Simulation summary

Within r2SCAN, a LaAsTe(102) slab (space group Pnma) (remark: may be polar) is found to have a surface energy γ of 0.68 J m-2.
Within r2SCAN+rVV10, a strontium disulfide(213) slab (space group I4/mcm) is found to have a surface energy γ of 0.80 J m-2.